Simulation summary

crystal; system; method; reacting Ir-C bond length in reactant 1 [Å]; first-reactant Mayer bond order for the Ir–C bond that undergoes reaction; atomic charge of Ir in the first reactant from Hirshfeld population analysis [e]; bond distance d(H–Si) (reactant 2, reacting bond) [Å]; second-reactant Mayer bond order for the H–Si bond that undergoes reaction
gas-phase silylation Ir(MeCp)(cod) + SiH4 → Ir(SiH3)(cod) + MeCpH; MeCpH: 1-methylcyclopentadiene, cod: 1,5-cyclooctadiene; ωB97X-D3(BJ); 2.20; 1.95; 0.19; 1.48; 0.96